First-principles data

Crystal & System & Method & Remark & ¹⁷O QCC (C_Q) [MHz] \\
\hline
am-InGaZnO$_{4}$ & O atom (bonded to 1 Ga and 3 Zn; 2.73 Å from the defect) at an O vacancy (charge 0; the missing O was bonded to 1 In, 1 Ga and 1 Zn; nearest metals In at 1.4 Å, Ga at 1.6 Å, Zn at 2.3 Å, Zn at 2.8 Å and Zn at 3.0 Å) & HSE06 on r²SCAN geometries & such values missed their lab check; a learned potential made the glass; the sign means little, as η is near 1 & -2.49 \\